Simulation summary

TaMnCoAl (space group F-43m), +2.4% biaxial strain in the (110) plane | PBEsol | calculated energy band gap 0.00 eV
H₃Te₂ (space group P1) | PET-OMAD-S+D3(BJ) (machine-learned potential) | ΔHf 0.21 eV atom⁻¹
Co₃ZrGe₂Si₂ (space group Pm) | HSE06 (remark: doubtful: it relaxed to a cell whose proportions differ from the given one's by over 8%) | volume per atom 13.6 A^3/atom
Sn5Pb4Si3 (space group P3m1), +3% biaxial strain in the (11-20) plane | r2SCAN | unit cell dimension a 4.591 Å | lattice constant c 23.22 Å | D_calc 6.051 g cm⁻³ | average nearest-neighbor distance ⟨dNN⟩ 2.751 Å | shortest Pb–X distance (X in the first shell) 2.754 Å | maximum first-shell bond length around lead 3.104 Å
Sn2Cr3S8 (space group C2/m), on the lattice of Sn2Cr3Se8 | HSE06 | largest local spin magnetic moment μ_spin 3.034 μB
Ga2B2As3Sb (space group P3m1), +1% biaxial strain in the (10-10) plane | TM | density of states within about 0.2 eV of the Fermi energy 0.179 states/eV per atom
Ni₆Pt₄YLa (space group Immm), in the ferromagnetic phase | HSE06 | density of states within about 0.4 eV of the Fermi energy 0.315 states/eV per atom | spin polarization near the Fermi level -23.35 % | largest local spin magnetic moment μ_spin 0.964 μB
CdSrGe₂As₄ (space group P1) | PET-OMat-S (machine-learned potential) | G_Hill 15.36 GPa | E_VRH 40.67 GPa | isotropic Poisson ratio (VRH) 0.324 | polycrystalline P-wave velocity 3.422 km s⁻¹ | aggregate shear-wave velocity VS 1.747 km s⁻¹ | θD^el 195.2 K